tetragonal (P42/nmc) ZrO2 with Y on 12.5% of the cation sites, Si on 6.25% of the cation sites and compensating vacancies on 3.12% of the O sites, stress-free, one quasi-random Zr26Y4Si2O62 cell by r²SCAN+rVV10 (remark: the tetragonal cell is distorted, and is tetragonal only on average) => mean Born effective charge of Y 3.95 e, mean Born effective charge of Zr 5.35 e, mean Born effective charge of Si 3.62 e, mean Born effective charge of O -2.62 e
α-Al$_{2}$O$_{3}$, rhodium incorporated on the aluminum sublattice, charge -2, spin 1, about C3 symmetry, nucleus: Rh with 6 O at 2.13 to 2.27 Å, part of the defect and with the most spin by PBEsol on HSE06 geometries (remark: transition-metal guests' couplings missed their lab check; the orbital term is left out, and may be large) => isotropic ¹⁰³Rh hyperfine coupling a 42.1 MHz, axial ¹⁰³Rh hyperfine coupling b (A∥ = a + 2b) 1.46 MHz